Calculated properties

With vdW-DF2, we obtain for a Cl atom occupying an O lattice site (Cl$_{O}$) in hexagonal Zr$_3$O in P6$_3$22, hexagonal (sublattice concentration 1/6) a substitution energy E$_{sub}$ of 4.9 eV.

With PBEsol, we obtain for Ca substituting for Au in L12 AuCu3 in Pm-3m (1 in 8) a substitution energy E$_{sub}$ of 1.0 eV.

Calculations on Zn substituting for In in SrIn2P2 in R-3m (1 in 14) with r2SCAN (remark: doubtful) yield a substitution energy E$_{sub}$ of 0.5 eV.

With PBEsol, we obtain for an O atom occupying a N lattice site (O$_{N}$) (next to 1 Al, 1 In and 4 Sc) in orthorhombic ordered Sc$_{0.625}$In$_{0.25}$Al$_{0.125}$N in C222, orthorhombic (sublattice concentration 1/16) a substitution energy E$_{sub}$ of -2.4 eV.

Calculations on a Zn atom occupying a Pt lattice site (Zn$_{Pt}$) in tetragonal PtPd$_2$Ni$_9$ in P4/mmm, tetragonal (sublattice concentration 1/4) with PBEsol yield a substitution energy E$_{sub}$ of -0.3 eV.

With r2SCAN, we obtain for a Se atom occupying an O lattice site (Se$_{O}$) (next to 1 Nb and 2 Sc) in wolframite-type ScNbO$_4$ (sublattice concentration 1/16) a substitution energy E$_{sub}$ of 5.5 eV.

Calculations on a Re atom occupying a Mo lattice site (Re$_{Mo}$) in monoclinic VMoSb$_4$ in Cm, monoclinic (sublattice concentration 1/6) with PBEsol yield a substitution energy E$_{sub}$ of 1.0 eV.

Calculations on a N atom occupying a C lattice site (N$_{C}$) (next to 3 Hf and 3 W) in rhombohedral Hf$_2$Nb$_2$WC$_5$ in R3m, rhombohedral (sublattice concentration 1/20) with r2SCAN+D3(BJ)-ATM yield a substitution energy E$_{sub}$ of -1.3 eV.